At the DFT-LDA level, the (112̄0) face of LiMoC₂ (lithium molybdenum carbide) (R3̄m) (4.6 Å thick layer) shows an electronic density of states near the Fermi level (within about 0.2 eV) of 0.488 states/eV per atom.